Calculated properties

- a free-standing (100) film of 8 cation layers cut from tetragonal (P42/nmc) ZrO2, indexed on a 3.6 × 3.6 × 5.2 Å cell, with 1 × (O added as a peroxide) on each face per 37 Å² cell: r²SCAN+rVV10 (remark: not checked against measurements; it may have no barrier to the lower form; only metastable) mean cation Bader charge in cation layer 1 (counted from the surface, mean of both faces) 2.61 e, mean cation Bader charge in cation layer 2 (counted from the surface, mean of both faces) 2.66 e, mean cation Bader charge in cation layer 3 (counted from the surface, mean of both faces) 2.69 e, mean cation Bader charge in cation layer 4 (counted from the surface, mean of both faces) 2.69 e
- free-standing Hf0.5Zr0.5O2 slab (parent phase: monoclinic P21/c, orientation: (111), cation layers: 5), Hf and Zr occupying alternate planes, +3% equibiaxial strain, adsorbate-free: r²SCAN+rVV10 (remark: not checked against measurements) mean cation Bader charge in cation layer 1 (counted from the surface, mean of both faces) 2.62 e, mean cation Bader charge in cation layer 2 (counted from the surface, mean of both faces) 2.67 e, mean cation Bader charge in cation layer 3 (counted from the surface, mean of both faces) 2.66 e
- a free-standing (001) film of 6 cation layers cut from polar orthorhombic (Pca21) HfO2, polar axis c, with 2 H2O taken up on each face per 26 Å² cell, faces named by its polarization as cut: r²SCAN+rVV10 (remark: not checked against measurements; the film left that phase as it relaxed, and what it became depends on the search) mean cation Bader charge in cation layer 1 (counted from the polarization's positive face) 2.66 e, mean cation Bader charge in cation layer 2 (counted from the polarization's positive face) 2.65 e, mean cation Bader charge in cation layer 3 (counted from the polarization's positive face) 2.65 e, mean cation Bader charge in cation layer 4 (counted from the polarization's positive face) 2.65 e, mean cation Bader charge in cation layer 5 (counted from the polarization's positive face) 2.65 e, mean cation Bader charge in cation layer 6 (counted from the polarization's positive face) 2.66 e
- a free-standing (010) film of 3 cation layers cut from brookite (Pbca) TiO2, indexed on a 9.2 × 5.4 × 5.1 Å cell, bare: r²SCAN+rVV10 (remark: not checked against measurements) mean cation Bader charge in cation layer 1 (counted from the surface, mean of both faces) 2.26 e, mean cation Bader charge in cation layer 2 (counted from the surface, mean of both faces) 2.32 e
- free-standing rock-salt (Fm-3m) MgO(110) slab with 10 cation layers, 2×2 cell, with 2 × (O replaced by 2 F) on each face per 50 Å² cell: r²SCAN+rVV10 (remark: not checked against measurements) mean cation Bader charge in cation layer 1 (counted from the surface, mean of both faces) 1.69 e, mean cation Bader charge in cation layer 2 (counted from the surface, mean of both faces) 1.67 e, mean cation Bader charge in cation layer 3 (counted from the surface, mean of both faces) 1.67 e, mean cation Bader charge in cation layer 4 (counted from the surface, mean of both faces) 1.67 e, mean cation Bader charge in cation layer 5 (counted from the surface, mean of both faces) 1.67 e
- a free-standing (100) film of 6 cation layers cut from cubic (fluorite, Fm-3m) CeO2, with 1 NH3 taken up on each face per 29 Å² cell: r²SCAN+rVV10 (remark: not checked against measurements) mean cation Bader charge in cation layer 1 (counted from the surface, mean of both faces) 2.35 e, mean cation Bader charge in cation layer 2 (counted from the surface, mean of both faces) 2.38 e, mean cation Bader charge in cation layer 3 (counted from the surface, mean of both faces) 2.38 e